Zr4AsSeS4 (Cm) by TM (remark: doubtful: it includes the strain energy of another functional's geometry) → formation energy -1.53 eV atom⁻¹
CaLaGaSi (Amm2, no. 38), germanium on the silicon site, 1 in every 7 substituted by DFT (PBEsol) → electronic DOS in a window of about ±0.4 eV centered on the Fermi energy 0.558 states/eV per atom
AgInSn (F-43m), (110) surface, 9.3 Å film by GAM → calculated band gap Eg 0.00 eV
V3Mo2Ru (P4/mmm, no. 123), (110) facet, 4.3 Å thick film by r2SCAN+SOC → workfunction 4.52 eV
Sc2Ga2GeO8 (C2/m, no. 12), neutral germanium-on-gallium antisite, 26-atom cell, μi = μi(pure element) by PET-OMat-S+D3(BJ) (machine-learned potential) → formation enthalpy 1.93 eV
Na3AuIn2 (Fd-3m, no. 227), neutral indium interstitial, 24-atom cell, μi = μi(pure element) by HSE06 hybrid DFT (remark: doubtful: it includes the strain energy of another functional's geometry) → formation enthalpy 0.77 eV
WCu4Al3 (P4/mmm, no. 123), (110) facet, 7.8 Å thick film by HSEsol → electronic DOS in a window of about ±0.2 eV centered on the Fermi energy 0.202 states/eV per atom
Sr2SnO4 (Cmce), Nb substituting for Sn, 1 in 4 by r2SCAN+D3(BJ)-ATM → net μ_spin per cell 1 μ_B, maximum site-projected spin moment 0.535 μ_B